Computed values

compound  symmetry  case  theory  remark  result  experiment
geikielite (magnesium metatitanate)  -  Te_Mg center, 1 in 8  HSE06  -  computed largest Eg near the Fermi energy 2.374 eV; computed E_LUMO − E_HOMO 0.225 eV; cell spin magnetic moment 2 μ_B; maximum local spin moment 0.408 μ_B  undoped MgTiO3 (R-3): band gap 3.7 eV (298 K)
intermetallic Ta3Al(001) slab  Cmcm, no. 63  7.0 Å film  v2-sregTM  -  computed VBM–CBM gap 0.00 eV  bulk Ta3Al (phase not stated): band gap 0 eV (metallic, no gap)
Ru5Pt  P-6m2  (11-20) surface, 6.8 Å film  LDA  doubtful: it includes the strain energy of another functional's geometry  surface energy per unit area 3.82 J/m²  -
intermetallic HfAu5Zn4(110) slab  P4/mmm, no. 123  6.6 Å film  r2SCAN  -  mean distance to the closest neighbouring atom 2.719 Å; slab thickness between the outermost nuclei 4.851 Å; minimum nearest-neighbour distance 2.647 Å  -
Ge6Si3C  Cm, no. 8  Bi_Ge center (site 3 of 6), 1 in 18  optB88-vdW  doubtful: it includes the strain energy of another functional's geometry  ΔE_sub 1.89 eV  -
Ca2Zn2SO3  Pmm2, no. 25  -  optB88-vdW+U  -  conduction-band effective mass 0.31 mₑ  -
ordered inverse spinel zinc orthotitanate  -  Mo_Ti center, 1 in 4  mBJ  -  computed largest Eg near the Fermi energy 1.430 eV; computed E_LUMO − E_HOMO 1.325 eV  undoped Zn2TiO4 (cubic inverse spinel, Fd-3m): optical gap 3.44 eV (direct Tauc plot, phase assigned within multiphase powder, diffuse reflectance Tauc plot)
intermetallic Ru2CoCuAl4(110) slab  P4mm, no. 99  4.2 Å film  PBEsol  -  surface energy per unit area 2.25 J/m²  -